Calculated properties

| crystal | space group | system | theory | remark | calculated widest gap near the Fermi level [eV] | calculated gap between filled and empty levels [eV] |
|---|---|---|---|---|---|---|
| Hf2Zr2S3Se5 | Pm | Ti substituting for Zr (next to 1 S and 5 Se), 1 in 4 | DD-RSH-CAM | - | 1.113 | 1.113 |
| monoclinic TaNbO$_{5}$ (tantalum niobium oxide) | P2$_{1}$/m | N substituting for O (NO) (next to 3 Nb), 5% N substitution | PBEsol | doubtful: the moment doesn't fit the electron count, so bands are partly filled on this k-mesh | 0.839 | 0.000 |